Relaxed structures from a DFT study of N on O's site next to a vacancy of O in ZrSiO4 (I41/amd)

They can include metastable forms, forms that only their symmetry keeps from distorting, and reference structures, such as a clean host or a free molecule. Many lattices were held, and may come from another functional. Learned potentials proposed many of the starting structures, and made any amorphous part.

A supercell with the defect (1 N, 118 O, 30 Si and 30 Zr atoms, charge +2, net moment 1 μB), relaxed in HSE06:
179
Lattice="-9.9342 3.3114 -8.982 3.3114 9.9342 8.982 9.9342 -3.3114 -8.982" pbc="T T T"
O -0.021 0.418 -16.816
Si 0 1.641 -15.757
O -1.213 1.649 -14.667
O 1.216 1.627 -14.672
Zr -3.325 1.74 -14.201
O 3.296 -0.426 -13.798
O 0.001 3.735 -13.061
Zr 0.007 1.58 -12.853
O -4.496 1.691 -12.303
O -2.046 1.727 -12.299
O 2.053 1.696 -12.304
O 2.085 4.965 -11.661
Zr 0.006 5.138 -11.299
Zr 6.61 -1.628 -11.219
Si -3.276 1.675 -11.224
Si 3.28 1.663 -11.229
O -0.004 0.588 -10.884
O -6.616 2.87 -10.811
O 3.296 0.442 -10.155
O 3.309 7.055 -10.151
O -3.255 2.876 -10.127
O 3.259 2.871 -10.139
O -0.003 3.141 -10.088
Si 6.625 1.679 -9.728
Zr -3.316 4.988 -9.727
Zr 3.326 4.969 -9.732
Si -0.001 1.558 -9.612
O 5.4 -1.607 -9.311
O 7.837 -1.608 -9.308
O -5.403 4.957 -9.315
O 5.411 4.97 -9.32
O -1.24 5.112 -9.28
O 1.244 5.107 -9.289
O 5.405 1.686 -8.655
Si 0.002 4.247 -8.743
O -1.227 1.477 -8.567
O 1.225 1.48 -8.567
O 1.195 8.254 -8.628
Zr 3.33 8.257 -8.254
Si 6.619 -1.557 -8.246
Zr -3.328 1.644 -8.219
Zr 3.329 1.642 -8.218
Si -6.617 4.957 -8.237
O 3.323 -0.443 -7.808
O 3.27 3.743 -7.82
O -3.271 3.752 -7.814
O -3.334 6.197 -7.814
O 3.334 6.184 -7.815
O -6.609 3.745 -7.154
O 0.002 3.716 -7.233
O 6.628 3.776 -7.158
O -6.605 6.169 -7.153
O 6.618 6.197 -7.162
O 6.616 -0.37 -7.148
Zr -0.004 8.498 -6.777
Zr 0.001 1.533 -6.681
Zr 6.626 1.704 -6.731
Si -3.275 4.975 -6.745
Si 3.276 4.964 -6.746
O 2.092 1.644 -6.289
O 8.72 1.62 -6.299
O -4.533 1.67 -6.314
O -2.095 1.655 -6.291
O 4.53 1.669 -6.314
O -4.517 8.282 -6.328
O -2.07 8.286 -6.312
O 2.066 8.256 -6.318
O 4.514 8.268 -6.334
O -2.015 5.009 -5.71
O 2.017 4.998 -5.71
O 4.483 4.95 -5.652
O 8.71 4.98 -5.662
O -4.482 4.956 -5.647
Zr -6.594 4.963 -5.252
Si 3.301 8.24 -5.259
Si 9.937 1.611 -5.226
Si -3.321 1.679 -5.232
Si 3.318 1.654 -5.229
Zr -0.002 4.802 -5.167
Zr 6.61 4.99 -5.248
Si -3.305 8.283 -5.246
N 0.001 7.027 -5.04
O -0.004 0.375 -4.798
O 6.625 0.48 -4.812
O -0.002 2.785 -4.807
O 6.622 2.906 -4.817
O -6.612 7.04 -4.824
O 6.607 7.076 -4.824
O 0.017 9.557 -4.822
O -3.304 2.897 -4.155
O 3.3 2.876 -4.156
O 9.937 2.875 -4.188
O 3.301 7.042 -4.165
O -3.304 7.059 -4.176
O -3.306 9.495 -4.164
O 3.306 9.466 -4.186
O 3.33 0.44 -4.15
Zr 9.927 5.023 -3.774
Si 0.007 8.287 -3.796
Si -0.003 1.578 -3.711
Si 6.626 1.695 -3.735
Zr -3.327 4.982 -3.729
Zr 3.322 4.953 -3.737
Si -6.619 8.254 -3.745
Si 6.611 8.289 -3.741
O -1.212 4.932 -3.326
O 1.208 4.925 -3.327
O -5.429 4.973 -3.322
O 5.401 4.985 -3.324
O 7.839 4.99 -3.332
O -1.225 1.626 -2.652
O 1.218 1.621 -2.651
O 5.417 1.675 -2.653
O 7.857 1.686 -2.67
O -5.407 8.261 -2.665
O -1.209 8.254 -2.717
O 1.228 8.265 -2.72
O 5.385 8.291 -2.668
O 7.826 8.288 -2.662
Zr -3.308 8.286 -2.262
Zr 3.307 8.259 -2.253
Zr 3.318 1.649 -2.238
Si -0.001 4.956 -2.232
Si 6.624 4.986 -2.25
O 9.927 3.811 -1.87
O -3.317 3.771 -1.823
O 3.312 3.753 -1.831
O -3.307 6.195 -1.839
O 3.297 6.188 -1.827
O 9.931 6.219 -1.802
O -3.297 10.374 -1.834
O -0.005 3.743 -1.16
O 6.627 3.769 -1.171
O 0.008 6.186 -1.178
O 6.624 6.198 -1.165
O 0.016 10.369 -1.193
Zr 0.001 1.646 -0.75
Zr -0.008 8.278 -0.768
Si -3.304 11.588 -0.753
Si 3.302 4.964 -0.748
Si 9.93 4.99 -0.748
Zr 6.618 8.29 -0.745
O 2.095 8.301 -0.355
O 2.096 1.649 -0.326
O -2.089 8.287 -0.349
O 4.511 8.296 -0.34
O -2.091 4.995 0.332
O 2.088 4.952 0.332
O 4.523 4.965 0.323
O -4.523 11.592 0.322
O -2.09 11.588 0.327
O 8.732 4.953 0.356
Zr 6.6 4.97 0.74
Si 3.299 8.245 0.744
Si -3.305 8.296 0.737
Zr 0 4.961 0.754
O 0.004 2.863 1.152
O 0.005 7.052 1.165
O 6.633 7.061 1.169
O -0.019 9.486 1.154
O 3.295 7.02 1.806
O 9.929 7.166 1.833
O 3.305 9.426 1.865
Zr 3.312 4.94 2.242
Si -0.008 8.274 2.237
Zr -3.315 11.594 2.244
Si 6.626 8.275 2.252
O 1.219 4.911 2.683
O 1.206 8.282 3.322
O 5.41 8.265 3.329
O 7.846 8.287 3.332
Zr 3.313 8.218 3.746
O 3.313 6.154 4.154
O -0.018 10.398 4.832
Zr 6.627 8.28 5.246
O 2.086 8.257 5.653
O 4.529 8.255 5.658
Si 3.306 8.266 6.729
O 3.296 9.48 7.81
